C-type Sc2O3, Cu at an interstitial site (Cu_i)
functional: DD-RSH-CAM
remark: the guest may have taken a host atom's site; this charge state isn't settled
distance from the Cu atom to its nearest neighbour, O (charge -1): 1.96 Å

beta-Si3N4 (P63/m), Al on Si's site, charge 0, spin 1/2, about Cs symmetry, nucleus: Si with 4 N at 1.73 to 1.74 Å, 4.25 Å from the atom with the most spin, mean of 2 alike
functional: r2SCAN on HSE06 geometries
net spin on the atom (in its Voronoi cell): -0.001 electrons

cyclo[C(C)CCHCHCH]* → CCHCHCHCC* on Rh(111)
functional: harmonic transition-state theory on RPBE//rev-vdW-DF2
log10 of the forward rate constant in s⁻¹ (200 °C): 7.9
log10 of the forward rate constant in s⁻¹ (300 °C): 9.0
log10 of the forward rate constant in s⁻¹ (400 °C): 9.7
log10 of the backward rate constant in s⁻¹ (300 °C): 3.0

P42/mnm SnO2 with [P_Sn] = 1.7×10²¹ cm⁻³ (6.25% of Sn sites), periodically repeated neutral dopants, lattice constants fixed at the undoped r2SCAN values, no SOC
functional: TASK on r2SCAN geometries
remark: not checked against measurements
band velocity relative to the undoped band's (corrected for the array's band folding, at the Fermi surface): 1.01
spectral weight kept by the unfolded band (at the Fermi surface): 94 %
share of the band on P (at the Fermi surface): 3.5 %
share of the band on the replaced atom before doping (at the Fermi surface): 3.3 %

the Rh vacancy on Si-terminated B20 RhSi(110), ideal cut, lowest-energy termination
functional: PBEsol + transition-state theory with r2SCAN vibrations
remark: the same calculation in r2SCAN missed its lab check on pure metals' adatoms; a lower path may exist
log10 of the defect's own diffusion coefficient in cm²/s at 300 °C (across [001]): -21.2
log10 of the surface mass-transport diffusivity δD in cm³/s at 100 °C (across [001], stoichiometric crystal): -51.4
log10 of the surface mass-transport diffusivity δD in cm³/s at 300 °C (across [001], stoichiometric crystal): -36.3
log10 of the surface mass-transport diffusivity δD in cm³/s at 400 °C (across [001], stoichiometric crystal): -32.1

Ni adatom on the Si-terminated (101) surface of MnP-type NiSi, top atoms rearranged into the most stable geometry found in the bulk-terminated surface cell
functional: r²SCAN
remark: not checked against measurements; may depend on the cell's size; this form of the face wouldn't be stable in equilibrium
Vineyard attempt frequency (across [010]): 8.7 THz
magnitude of the saddle's imaginary frequency (across [010]): 3.4 THz

alpha-quartz SiO2, Mg dopant on a Si site adjacent to a P dopant on a Si site (Mg_Si–P_Si), q = -1, point group C1
functional: r²SCAN
bond length P-O (the shortest at the defect): 1.469 Å
net spin moment: 0 μB

Ta2N (P-3m1), randomly placed Cu atoms on Ta sites, 3.0 per 100 lattice sites, or 5% of the Ta sites, atoms at rest, averaged over directions
functional: r2SCAN + Kubo-Greenwood on PBEsol geometries
remark: not checked against measurements
residual resistivity: 51.0 μΩ cm
residual resistivity per defect concentration: 17 μΩ cm per % of sites

surface-bound NH2 on the (111) facet of nickel, surface cell area 0.85 nm²
functional: rev-vdW-DF2
work function (1.2 per nm²): 4.79 eV
mean Bader charge per adsorbate (1.2 per nm²): -0.33 e
work function (2.4 per nm²): 4.31 eV
mean Bader charge per adsorbate (2.4 per nm²): -0.34 e
work function (3.5 per nm²): 3.89 eV
mean Bader charge per adsorbate (3.5 per nm²): -0.36 e

Sn-substituted anatase TiO2 (1 Sn on Ti sites per 16 formula units), stress-free, space group P-4m2, the ideal anatase cell's axes a ≤ b, single domain at 0 K and fixed strain
functional: LDA
remark: the same calculation in r2SCAN+rVV10 missed its lab check
mean static permittivity: 42.5
static permittivity along a: 51.0
static permittivity along b: 51.0
static permittivity along c: 25.4

0.25 ML O(hcp)/Ru(0001)-(2×2), Cl atom (bonded to In, and to Ru of the surface; one of 2 alike) of intact adsorbed InCl3, adsorbed at a surface density of 0.99 × 10¹⁴ per cm²
functional: r2SCAN ΔSCF on r2SCAN+rVV10 geometries
remark: its lab check passed, but had no case like this; partly dissociated, with a bond stretched by over 18%; at best metastable, as a reacted form is lower
core-level Cl 2p3/2 binding energy (from the Fermi level, calibrated to one measured line): 197.50 eV

zinc-blende AlAs (F-43m), vacancy on the Al sublattice adjacent to a vacancy on the As sublattice (V_Al–V_As), energetically preferred configuration in each charge state
functional: r²SCAN
remark: not checked against measurements
relaxation volume (charge -2, Fermi level at the valence band top): -25.6 Å³
relaxation volume (charge -2, Fermi level at the conduction band bottom): -19.3 Å³
slope of the formation energy with tensile biaxial strain in the (001) plane (charge -2, Fermi level at the valence band top): 127 meV/%
slope of the formation energy with tensile strain under uniaxial stress along [110] (charge -2, Fermi level at the valence band top, minimum over orientations): 46 meV/%
slope of the formation energy with tensile strain under uniaxial stress along [110] (charge -2, Fermi level at the valence band top, maximum over orientations): 80 meV/%

GaPtCa (Pnma), geometry optimized at the r²SCAN level, axis convention b < a < c
functional: LAK
mean Fermi velocity: 5.62 ×10⁵ m/s

cleavage of the Ge–Si bond by HF in water for the GeH2(SiH3)-SiH3 cluster model of SiGe, adduct-free direct pathway, 1 M etchant, 3 added explicit waters
functional: PBE0-D3(BJ)/SMD//B3LYP-D4
remark: this method missed its lab check; the change with temperature is unreliable; ωB97M-V's barriers for Ge and SiGe are far above those from measured etch rates
log10 of the Eyring rate per bond in s⁻¹ (80 °C, 1 mol/L of etchant): -13.8

rutile-structured TiO2 with 2 lanthanum substituted for titanium and 2 interstitially incorporated lithium per 8 formula units, lowest arrangement found, stress-free, space group Ima2, the ideal rutile cell's axes a ≤ b
functional: r2SCAN+rVV10
remark: not checked against measurements; undoped rutile TiO2 comes out much too soft; includes local shifts around the defects
mean polar displacement of Ti along a: 0.000 Å
mean polar displacement of Ti along b: 0.000 Å
mean polar displacement of Ti along c: 0.258 Å

CuTi2 (I4/mmm), at the r2SCAN equilibrium geometry
functional: LAK + Boltzmann transport with a constant relaxation time
remark: the same calculation in r2SCAN missed its lab check on Hall coefficients for a constant mean free path
ordinary weak-field Hall coefficient at 295 K (negative if electron-like) (field along a): 7.04 ×10⁻¹⁰ m³/C
ordinary weak-field Hall coefficient at 295 K (negative if electron-like) (field along c): 0.850 ×10⁻¹⁰ m³/C
ordinary weak-field Hall coefficient at 295 K (negative if electron-like) (averaged over directions): 4.97 ×10⁻¹⁰ m³/C

C (Fd-3m), substitutional O atom (O_C), charge -1, spin 1/2, about Cs symmetry, nucleus: C with 3 C at 1.47 to 1.49 Å, with the most spin
functional: HSE
isotropic ¹³C hyperfine coupling a: 168 MHz
axial ¹³C hyperfine coupling b (A∥ = a + 2b): 65.2 MHz
net spin on the atom (in its Voronoi cell): 0.548 electrons
net s spin on the atom (in its PAW sphere): 0.035 electrons
net p spin on the atom (in its PAW sphere): 0.355 electrons

diffusion of the Ti vacancy along the (011) twin boundary in C54 TiSi2, with a the shortest axis and c the longest
functional: GGA-PBEsol
remark: not checked against measurements
segregation energy from the same defect in bulk TiSi2 (negative if bound): -0.34 eV

amorphous In-Ga-Zn-O (In:Ga:Zn = 2:1:3), O atom (bonded to 1 In and 3 Zn; 2.72 Å from the defect) at an O vacancy (charge 0; the missing O was bonded to 2 In and 2 Zn; nearest metals Zn at 1.6 Å, In at 1.7 Å, In at 2.4 Å, Zn at 2.4 Å and Zn at 3.7 Å)
functional: HSE06 on r2SCAN geometries
remark: such values missed their lab check; a learned potential made the glass
quadrupole coupling C_Q of ¹⁷O: -2.45 MHz

amorphous In-Ga-Zn-O (In:Ga:Zn = 1:1:4), O atom (bonded to 1 In, 1 Ga and 1 Zn; 3.44 Å from the defect) at an O vacancy holding one H (charge +1; as H on metal; the missing O was bonded to 1 Ga and 3 Zn; nearest metals Ga at 1.7 Å, Zn at 1.9 Å, Zn at 2.5 Å, Zn at 2.6 Å and Zn at 3.2 Å)
functional: r²SCAN
remark: such values missed their lab check; a learned potential made the glass; includes a lasting rearrangement of the glass; the sign means little, as η is near 1
quadrupole coupling C_Q of ¹⁷O: 4.49 MHz
field-gradient asymmetry η: 0.95

an adlayer of Cp on Ru/Si-terminated CsCl-type RuSi(110), 1.7 nm² cell
functional: r2SCAN+rVV10//rev-vdW-DF2
remark: not checked against measurements
mean formation energy per adsorbate (4.1 per nm², against CH4(g) and H2(g)): 6.26 eV
mean formation energy per adsorbate (4.7 per nm², against CH4(g) and H2(g)): 6.61 eV

Pbca ZrO2 doped with 3.12% Ge on the cation sublattice plus 3.12% uncompensated vacancies on the O sublattice, σ = 0, single SQS configuration, Zr31GeO62
functional: GGA-PBEsol
remark: not checked against measurements
shortest edge of the pseudocubic cell: 5.013 Å
middle edge of the pseudocubic cell: 5.082 Å
longest edge of the pseudocubic cell: 5.249 Å

reaction Ti(N(CH3)2)3* → Ti(N(CH3)2)2* + N(CH3)2* on Si-terminated TiSi(210) (axes b < c < a)
functional: RPBE//rev-vdW-DF2
remark: this method puts whole depositions too far uphill
reaction energy (each species adsorbed separately): 0.48 eV

hydrogenated amorphous silicon carbonitride (SiCN:H) with 39% H (modelled as Si36N22C28H54), reaction Si-H + H2 → Si-H + H2 of one molecule with one Si-H bond, at one 1.49 Å bond picked for a low transition state, with the attacked Si bonded to 1 H, 2 N and 1 C, and the leaving H to 1 Si
functional: rev-vdW-DF2 on r2SCAN+rVV10 geometries
remark: not checked against measurements; the glass is a bond-switching model
energy of the molecule beside the bond before it reacts (relative to the free gas and the empty glass): -0.13 eV

tBuCOOH adsorbed on hydroxylated α-Al2O3(0001), with 15.3 bridging OH per nm², not dissociated, surface concentration 0.73E14 cm-2
functional: r2SCAN+rVV10
remark: not checked against measurements
adsorption energy (negative if bound): -1.11 eV

wurtzite GaN with Ca on 4.17% of the cation sites and Si on 4.17% of the cation sites, stress-free, one quasi-random Ga44Ca2Si2N48 cell
functional: r2SCAN+rVV10
remark: not checked against measurements
longitudinal sound speed along c at open circuit: 8.08 km/s

initially bare Si(100), with buckled dimers (p(2×2)), after adsorbing 16.9 F per nm², 1.18 nm² cell
functional: r2SCAN+rVV10
remark: a rebuilt layer, which a real surface needn't reach; from a provisional projection
mean ICOHP of the intact back bonds to Si before the modification (surface Si bonded to 2 F of the added atoms): -5.46 eV
mean ICOHP of the intact back bonds to Si after the modification (surface Si bonded to 2 F of the added atoms): -5.94 eV

gas-phase dissociative electron attachment e⁻ + GaMe2(StBu) → GaMe(StBu)⁻ + CH3
functional: ωB97M-V//ωB97X-D3(BJ)
remark: not checked against measurements
thermochemical threshold energy at 0 K: 1.49 eV

electron-impact fragmentation of GeH(SiH3) gas into the cation Ge(SiH3)⁺ and the atomic anion H⁻
functional: r2SCAN-D4//ωB97X-D3(BJ)
remark: not checked against measurements
thermochemical threshold energy at 0 K: 9.84 eV

metal-insulator-metal stack (monoclinic HfO2(001), TaC(001) electrodes), model's 6 Hf atoms bonded to five O and one C in the monoclinic HfO2(001) in a stack
functional: PBEsol on r2SCAN geometries
remark: atoms' shifts narrowly missed their lab check; one small model of the interface; the shift's zero is unsure by a few tenths of an eV; the frozen core made Hf's shifts 21% too large in test molecules
mean initial-state Hf 4f binding-energy shift (relative to the mean line 3 to 5.5 Å from the metal in the monoclinic HfO2(001)): -0.23 eV
lowest initial-state Hf 4f binding-energy shift (relative to the mean line 3 to 5.5 Å from the metal in the monoclinic HfO2(001)): -0.45 eV
highest initial-state Hf 4f binding-energy shift (relative to the mean line 3 to 5.5 Å from the metal in the monoclinic HfO2(001)): -0.09 eV

β-phase ZrF4(-111), reaction Zr* + 4 F* + H(Me2amd)(g) → Zr vacancy + ZrF3(Me2amd)(g) + HF(g) (Me2amd = N,N'-dimethylacetamidinate) at a top Zr atom (originally bonded to 6 F), 1.80 nm² surface cell
functional: r2SCAN+rVV10
remark: this method missed its lab check on which materials etch
overall reaction energy per atom removed: 3.04 eV

gaseous MoCpCl(CO)2, name: dicarbonylchloro(cyclopentadienyl)molybdenum
functional: ωB97M-V//ωB97X-D3(BJ)
remark: not checked against measurements; spin-contaminated
anion vertical detachment energy: 2.37 eV